Computed values

Crystal, System, Functional, Remark, Result
gas-phase dissociation GeCl3(NHMe) → GeCl3 + NHMe, -, PBE0-D3(BJ)//ωB97X-D3(BJ), not checked against measurements, bond dissociation energy at 0 K 3.15 eV
the gas-phase addition RuOF4 + CH3OH → Ru(CH3O)(OH)F4, -, transition-state theory with Eckart tunneling on r²SCAN-D4//ωB97X-D3(BJ), "not checked against measurements; spin-contaminated; needs a change of spin, so may be far slower; may be far slower at low pressure", "log10 of the rate constant in cm³ molecule⁻¹ s⁻¹ (100 °C, triplet path, high-pressure limit) -20.3; log10 of the rate constant in cm³ molecule⁻¹ s⁻¹ (200 °C, triplet path, high-pressure limit) -18.8; log10 of the rate constant in cm³ molecule⁻¹ s⁻¹ (300 °C, triplet path, high-pressure limit) -17.8; log10 of the rate constant in cm³ molecule⁻¹ s⁻¹ (400 °C, triplet path, high-pressure limit) -17.0"
gas-phase ligand exchange SiHCl3 + Al(N(CH3)2)3 → SiHCl2N(CH3)2 + Al(N(CH3)2)2Cl, -, PW6B95-D3(BJ)//ωB97X-D3(BJ), not checked against measurements, reaction enthalpy at 298 K -65.3 kJ/mol
the gas-phase dissociative electron attachment e⁻ + SiHCl2Br → SiHClBr⁻ + Cl, -, CCSD(T)//ωB97X-D3(BJ), not checked against measurements, thermochemical threshold energy at 0 K 2.20 eV
bare Mo(110), "reaction Ru(dmpd)2 → C14H21Ru* + H* (by C-H scission; Ru(dmpd)2 = bis(2,4-dimethylpentadienyl)ruthenium), 1.12 nm² cell", optB88-vdW//r²SCAN+rVV10, r2SCAN+rVV10 missed its lab check on barriers; the adsorbed molecule has a nearly broken bond, activation barrier (from the adsorbed state) 0.31 eV
PF3⁺ + IrH(PF3)3 + 2e⁻ fragmentation channel of gas-phase IrH(PF3)4 under electron impact, -, PBE0-D3(BJ)//ωB97X-D3(BJ), not checked against measurements, thermochemical threshold energy at 0 K 13.13 eV
a-InGaZnO (In:Ga:Zn = 2:1:2), "Ga atom (bonded to 4 O; to 5 O without the defect; 2.42 Å from the defect) at interstitial H (charge +1; as a hydroxyl; nearest metals Ga at 2.4 Å, In at 2.4 Å, In at 2.7 Å, Zn at 2.8 Å and Zn at 3.0 Å)", LAK on r²SCAN geometries, such values missed their lab check; a learned potential made the glass, quadrupole coupling C_Q of ⁷¹Ga 18.9 MHz
"La,Mo-codoped polar orthorhombic ZrO2 (Pca2₁) with 6.25% La and 3.12% Mo on the cation sites", "zero stress, single Zr29La2MoO64 SQS, single domain, axis 1 ∥ long axis, axis 3 ∥ P (fluorite reference)", r2SCAN, not checked against measurements, elastic constant C44 76 GPa; elastic constant C55 62 GPa; elastic constant C66 95 GPa